First-principles data

| compound | space group | case | theory | result |
|---|---|---|---|---|
| As2Nb3P2Ta | Cm | uniaxial strain ε = -0.8% along [010] | PET-OMat-S (machine-learned potential) | ΔE vs. the undeformed cell 0.648 meV atom⁻¹; σ_uniaxial (tensile > 0) -1.590 GPa |
| Cd5S4Se | R3m | biaxially strained by +1.6% in the (10-10) plane, cell otherwise fixed | SevenNet-l3i5 (machine-learned potential) | ΔE vs. the undeformed cell 4.883 meV atom⁻¹; mean in-plane stress (negative in compression) 1.759 GPa |
| Ag6SnZn | Pmm2 | biaxial ε_∥ = -2.4%, (100) plane | PET-OMAD-S (machine-learned potential) | ΔE vs. the undeformed cell 10.94 meV atom⁻¹; mean in-plane stress (negative in compression) -4.490 GPa |
| hexagonal mercury oxide | - | biaxial ε_∥ = +0.75%, (0001) plane | MACE-MPA-0+D3(BJ) (machine-learned potential) | ΔE vs. the undeformed cell 0.362 meV atom⁻¹; mean in-plane stress (negative in compression) 0.454 GPa |
| anatase-type stannic oxide | I41/amd | uniaxial strain ε = -3% along [110] | GGA-PBE | ΔE vs. the undeformed cell 3.884 meV atom⁻¹; σ_uniaxial (tensile > 0) -2.781 GPa |
| Ge8Si7Sn | Cm | biaxial ε_∥ = -1.2%, (100) plane | MACE-MPA-0 (machine-learned potential) | ΔE vs. the undeformed cell 3.101 meV atom⁻¹; mean in-plane stress (negative in compression) -1.881 GPa |
| ZnIn2S4 | - | sheet, +2.4% biaxial strain in its plane | r²SCAN | ΔE vs. the undeformed cell 11.22 meV atom⁻¹; mean normal membrane stress (tension positive) 4.160 N/m |
| O6Si2Ti | C222 | biaxial ε_∥ = +2%, (001) plane | CHGNet 0.3.0 (machine-learned potential) | ΔE vs. the undeformed cell 3.398 meV atom⁻¹; mean in-plane stress (negative in compression) 1.663 GPa |
| InGaS2 | - | sheet, -1% biaxial strain in its plane | GGA-PBEsol | ΔE vs. the undeformed cell 2.135 meV atom⁻¹; mean normal membrane stress (tension positive) -0.977 N/m |
| Al2AsGa2P3 | Fmm2 | uniaxial strain ε = -1% along [010] | GFN1-xTB (tight binding) | ΔE vs. the undeformed cell 0.661 meV atom⁻¹; σ_uniaxial (tensile > 0) -1.001 GPa |
| cobalt monoaluminide (CoAl) | P213 | uniaxial strain ε = +1% along [001] | r²SCAN | ΔE vs. the undeformed cell 1.070 meV atom⁻¹; σ_uniaxial (tensile > 0) 2.806 GPa |
| MgAl2CGe | P3m1 | -1.2% uniaxial strain along [0001] | PET-OMat-S (machine-learned potential) | ΔE vs. the undeformed cell 0.605 meV atom⁻¹; σ_uniaxial (tensile > 0) -1.052 GPa |